{"compound": "tetragonal Li2RaGeSe4", "space_group": "I-42m", "method": "DFT (r2SCAN)", "electron effective mass [m_e]": 0.42}
{"compound": "trigonal AlSCl", "space_group": "P3m1", "system": "freestanding sheet, 1-layer", "method": "rev-vdW-DF2", "remark": "doubtful", "electron affinity [eV]": 4.35}
{"compound": "cubic manganese aluminum (MnAl)", "space_group": "Pm-3m", "system": "Au atom occupying a Mn lattice site (Au_Mn), 1 in every 16 substituted", "method": "WC", "remark": "doubtful: the result may owe much to the strain of another method's geometry", "net spin moment of the cell [μB]": 39.07, "largest spin moment on one atom [μB]": 2.734}
{"compound": "SrRh2SiGe", "space_group": "P4/nmm", "method": "optB86b-vdW", "remark": "doubtful", "density of states within about 0.2 eV of the Fermi level [states/eV per atom]": 0.556}
{"compound": "hexagonal TiMnGaC", "space_group": "P63mc", "method": "DFT (LDA)", "remark": "doubtful", "largest spin moment on one atom [μB]": 1.283}
{"compound": "hexagonal Hf4AuC2S", "space_group": "P-6m2", "system": "N atom occupying a C lattice site (N_C), 1 in every 8 substituted", "method": "DFT (r2SCAN)", "lattice constant a [Å]": 3.325, "lattice constant c [Å]": 13.01, "mean distance from the doped site to its 6 nearest neighbours [Å]": 2.285, "change in volume per atom [%]": -0.477}
{"compound": "orthorhombic Li4CuNCl2", "space_group": "Immm", "system": "(100) surface plane, 9.0 Å thick film", "method": "DFT (r2SCAN)", "work function [eV]": 3.09}
{"compound": "Ti2Si3", "space_group": "P63/mmc", "system": "neutral Ti vacancy, 40-atom cell, Si-rich", "method": "MACE-MPA-0 (machine-learned potential)", "formation energy [eV]": 2.17}
{"compound": "monoclinic SnGeO3", "space_group": "P21/c", "system": "freestanding sheet, 1-layer", "method": "r²SCAN+rVV10", "hole mass (harmonic mean over directions) [m_e]": 0.979}
{"compound": "Zr2TaSe6", "space_group": "P-1", "system": "As substituting for Se (next to 2 Ta and 1 Zr), 1 in 24", "method": "r²SCAN+D3(BJ)", "density of states within about 0.4 eV of the Fermi level [states/eV per atom]": 0.297}
{"compound": "monoclinic Ba4Sr3Ca2", "space_group": "C2/m", "method": "DFT (r2SCAN)", "formation energy [eV/atom]": 0.02}
{"compound": "trigonal SnGe2Si5", "space_group": "P3m1", "system": "neutral Sn vacancy defect (Vac_Sn) (next to 3 Ge and 1 Si), 48-atom simulation cell", "method": "SCAN", "density of states within about 0.4 eV of the Fermi level [states/eV per atom]": 0.135}
{"compound": "orthorhombic Nb4Ni3Pt", "space_group": "Fmm2", "method": "DFT-PBEsol", "density of states within about 0.4 eV of the Fermi level [states/eV per atom]": 0.964}
{"compound": "cubic Ti6Ir7Al16", "space_group": "Fm-3m", "method": "mBEEF", "density of states within about 0.4 eV of the Fermi level [states/eV per atom]": 0.518}
{"compound": "orthorhombic Sr2Ag3AlSn4", "space_group": "C222", "system": "Eu atom occupying a Sr lattice site (Eu_Sr), 1 in every 6 substituted", "method": "MACE-MPA-0 (machine-learned potential)", "substitution energy [eV]": 0.03}
{"compound": "tetragonal InGa2AlSb4", "space_group": "I-42m", "system": "Si atom occupying an Al lattice site (Si_Al), 1 in every 5 substituted", "method": "DFT-PBEsol", "calculated gap between filled and empty levels [eV]": 0.000}